First-principles data

## Ag1 Al1 Sc1 Y1 (F4̄3m, no. 216)
SevenNet-0 (machine-learned potential) results
Voigt–Reuss–Hill shear modulus: 15.17 GPa
Young's modulus (Voigt–Reuss–Hill average): 42.21 GPa
stiffness matrix element C11: 75.78 GPa
stiffness matrix element C12: 59.39 GPa
stiffness matrix element C44: 22.88 GPa
VRH Poisson's ratio: 0.392

## Ga1 Mg1 Ni2 (P4/mmm, no. 123)
PET-OMat-S (machine-learned potential) results
Voigt–Reuss–Hill shear modulus: 44.91 GPa
Young's modulus (Voigt–Reuss–Hill average): 120.1 GPa
stiffness matrix element C11: 193.7 GPa
stiffness matrix element C12: 57.85 GPa
stiffness matrix element C13: 117.0 GPa
stiffness matrix element C33: 135.9 GPa